Q: What does r2SCAN-D4//PBE0-D3(BJ) give for the gas-phase reaction Te(iPr)2 + H2O → Te(iPr)(OH) + C3H8 (remark: not checked against measurements)?
A: The reaction enthalpy at 298 K is 19.8 kJ/mol.

Q: What does PBE0-D3(BJ) give for the gas-phase reaction SbI3 + NH3 → SbI2(NH2) + HI (remark: not checked against measurements)?
A: The reaction enthalpy at 298 K is 96.2 kJ/mol and the reaction entropy at 298 K and 1 bar is 18 J/(mol K).

Q: What does PBE0-D3(BJ)//ωB97X-D3(BJ) give for the gas-phase reaction HfI4 + Si(OOH)(OSiH3)3 → Hf(OOSi(OSiH3)3)I3 + HI (second reactant: a molecular model of a hydroperoxide; surface modeled: silica) (remark: not checked against measurements; the new group bends back onto the metal, which a surface may not allow)?
A: The reaction enthalpy at 298 K is -37.5 kJ/mol.

Task: estimate the ωB97M-V//ωB97X-D3(BJ) result for the gas-phase oxidative addition Ru(CH3)Cp(CO) + Si2H6 → Ru(SiH3)2(CH3)Cp(CO) (remark: this method missed its lab check on transition metals' reaction enthalpies).
Answer: reaction enthalpy at 298 K -188.5 kJ/mol, Gibbs energy of reaction at 100 °C and 1 bar -114.5 kJ/mol, Gibbs energy of reaction at 200 °C and 1 bar -94.4 kJ/mol, Gibbs energy of reaction at 300 °C and 1 bar -74.4 kJ/mol and Gibbs energy of reaction at 400 °C and 1 bar -54.5 kJ/mol